DFT results

Calculations on an N atom (in C6H16N2Ti; bonded to 2 C and Ti; one of 2 alike) of the adsorbed product of the step O-H* + O-Ti(NEtMe)3* → (O)2Ti(NEtMe)2* + HNEtMe (earlier: Ti(NEtMe)4 binds at O-H and loses NEtMe as HNEtMe) on OH-terminated anatase TiO$_{2}$(001) (4.7 terminal OH nm⁻²) (areal coverage of 0.78 per square nanometer) with r2SCAN ΔSCF on r2SCAN+rVV10 geometries (remark: its lab check passed, but had no case like this; the real surface's full reconstruction is left out; the product may have lower forms) yield a core-level N 1s binding energy (from the vacuum level of the adsorbate-free surface, calibrated to one measured line) of 403.09 eV.